compound, system, theory, remark, ⁶⁷Zn quadrupole coupling constant (C_Q) [MHz]
amorphous InGaZnO4 (cooled at 3 K/ps), "Zn atom (bonded to 4 O; 3.67 Å from the defect) at interstitial H (charge -1; as H on metal; nearest metals Ga at 1.7 Å, Zn at 1.9 Å, Ga at 2.4 Å, Ga at 2.6 Å and Ga at 3.2 Å)", HSE06 on r²SCAN geometries, such values missed their lab check; a learned potential made the glass; usually not the lowest form at this charge, 25.0